Simulation summary

r2SCAN+rVV10 predicts that a wurtzite Al0.67Sc0.33N(0001) thin-film capacitor with its top and bottom Pt(111) electrodes shorted together (8 cation planes thick, ordered alloy with zigzag chains of the rarer cation, fcc Pt strained to fit the film, abrupt single-domain model, with Ru in place of the metal of the electrode's first plane at its top interface, polarized away from the top interface, planes counted from the interface that the polarization points away from) (remark: not checked against measurements; an electrode reconstructed) has a cation ⟨q_Bader⟩ in cation layer 1 of 2.21 e, a cation ⟨q_Bader⟩ in cation layer 2 of 2.23 e, a cation ⟨q_Bader⟩ in cation layer 3 of 2.23 e, a cation ⟨q_Bader⟩ in cation layer 4 of 2.23 e, a cation ⟨q_Bader⟩ in cation layer 5 of 2.23 e and a cation ⟨q_Bader⟩ in cation layer 6 of 2.23 e.
r2SCAN+rVV10 predicts that a shorted capacitor of polar (Pca21) HfO2 (001) between Ti-ended TiN(111) electrodes (8 cation planes thick, rock-salt TiN strained to fit the film, abrupt single-domain model, polarization counted from cubic fluorite, with 1/2 O added for each outermost cation at its top interface, polarized toward the top interface, planes counted from the interface that the polarization points away from) (remark: not checked against measurements) has a cation ⟨q_Bader⟩ in cation layer 1 of 2.17 e, a cation ⟨q_Bader⟩ in cation layer 2 of 2.65 e, a cation ⟨q_Bader⟩ in cation layer 3 of 2.65 e, a cation ⟨q_Bader⟩ in cation layer 4 of 2.66 e, a cation ⟨q_Bader⟩ in cation layer 5 of 2.66 e and a cation ⟨q_Bader⟩ in cation layer 6 of 2.65 e.